Calculated properties

Task: estimate the DFT-r2SCAN result for monoclinic Ni$_{2}$Ti$_{3}$Si$_{4}$ [No. 12].
Answer: N(E) within ~0.4 eV of E$_{F}$ 0.489 states/eV per atom

Task: estimate the PBEsol+D3(BJ) result for neutral interstitial hydrogen in hexagonal SnAl$_{5}$Ca$_{2}$Sr$_{3}$ [No. 187] (supercell size: 33 atoms).
Answer: N(E) within ~0.4 eV of E$_{F}$ 0.453 states/eV per atom

Q: What does r2SCAN+SOC give for gallium on the germanium site in cubic Rh$_{7}$Sc$_{4}$Ge$_{6}$ [No. 229] (substitution level 1/12)?
A: The N(E) within ~0.4 eV of E$_{F}$ is 0.427 states/eV per atom.

Q: What does DFT-HSE06 give for a neutral missing gallium atom in tetragonal Ga$_{2}$AuSe$_{4}$ [No. 111] (supercell size: 28 atoms)?
A: The N(E) within ~0.4 eV of E$_{F}$ is 0.346 states/eV per atom.